Calculated properties

r2SCAN+rVV10 predicts that C16H16O4S (P-1, No. 2) has an electron occupation of the 3p subshell per sulfur atom of 1.7 and a normalized first moment of the occupied S 3p projected density of states about the VBM of -6.42 eV.
r²SCAN gives NiSn2Y3 (Pnma, No. 62) an electron occupation of the 4d subshell per yttrium atom of 2.0, a DOS-weighted average of E − EF over occupied Y 4d states of -1.93 eV, an electron occupation of the 3d subshell per nickel atom of 8.9, a DOS-weighted average of E − EF over occupied Ni 3d states of -1.81 eV, an electron occupation of the 5s subshell per tin atom of 1.3 and a DOS-weighted average of E − EF over occupied Sn 5s states of -7.68 eV.